DFT results

With r²SCAN+U ΔSCF, we obtain for ordered LuGa0.5Al0.5O3 in #14 a Stokes shift of Eu²⁺ of 0.71 eV.